Calculated properties

| Formula | Space group | Functional | Result |
|---|---|---|---|
| Cs2GeF4 | P21/m | DFT-r2SCAN | formation energy -2.66 eV/atom |
| La4PtAsTe2 | P2/m | r²SCAN+rVV10 | mean atomic volume 31.3 Å³/atom |
| tetragonal La₆Co₁₃Sn | I4/mcm, no. 140 | DFT-r2SCAN | total spin magnetization with SOC 20.81 μB per formula unit |
| BaFe4As12 | Im-3 | DFT-r2SCAN | mass density 7.07 g/cm3 |